Calculated properties

## RuI2Br in Amm2
HSE06 results
calculated band gap: 0.87 eV

## Li$_4$CrNbW$_2$O$_{12}$ in #1
r2SCAN+U shifted to the HSE06 gap results
onset of direct absorption at 1 per μm: 3.63 eV
calculated onset above band gap: 0.30 eV
onset of direct absorption at 10 per μm: 4.09 eV
direct absorption at 589 nm: 0.00 per μm
efficiency of an ideal solar cell 0.5 μm thick by direct absorption: 0.9 %

## Y2PdSn in Amm2
r²SCAN results
unscreened plasma energy of free electrons: 2.86 eV
least unscreened plasma energy over polarisations: 1.48 eV
lowest plasmon: 12.92 eV
sunlight absorbed by an opaque piece: 48 %
daylight through a 10 nm film: 29 %
width of hyperbolic range: 0.15 eV

## Ru4IrGa5 in P4/mmm
r²SCAN results
states at Fermi level with spin-orbit coupling: 0.70 per eV per atom

## Ba3PtSe2 in Immm
r2SCAN+rVV10 shifted to the HSE06 gap results
refractive index at 589 nm (along a): 2.81
refractive index at 589 nm (along b): 2.90
refractive index at 589 nm (along c): 2.86

## FeRuSb4 in P2/m
r²SCAN results
bulk modulus: 92 GPa

## Cu$_3$SbS$_3$ in #19
r²SCAN results
field gradient Vzz (Sb): -24.9 ×10²¹ V/m²
field gradient's asymmetry (Sb): 0.08
quadrupole coupling size (Sb): 327 MHz
highest NQR line (Sb): 97.9 MHz

## K$_2$TlBSe$_3$ in #11
r2SCAN+rVV10 results
volume: 28.8 Å³/atom

## CsGdS$_4$ in #125
r2SCAN+rVV10 shifted to the HSE06 gap results
refractive index at 589 nm (across c): 2.58
refractive index at 589 nm (along c): 2.24

## Cs$_2$AsBrCl$_6$ in #225
HSE06 results
calculated band gap: 0.57 eV

## PbFeBr$_5$ in #15
r2SCAN+U+rVV10 results
distance to the next valence band of its spin: 0.60 eV

## BaNi$_2$S$_3$ in #63
r²SCAN results
mean Bader charge (Ba): 1.54 e
mean Bader charge (Ni): 0.58 e
mean Bader charge (S): -0.90 e